{"formula": "triclinic AlGa₃S₂Se₄", "sg": "P1", "xc": "DFT-PBEsol", "remark": "doubtful: it relaxed to a cell whose proportions differ from the given one's by over 8%", "bulk modulus [GPa]": 32}
{"formula": "rhombohedral Y₄C₂Te", "sg": "R-3m", "xc": "PET-MAD-S 1.6 (machine-learned potential)", "bulk modulus [GPa]": 62}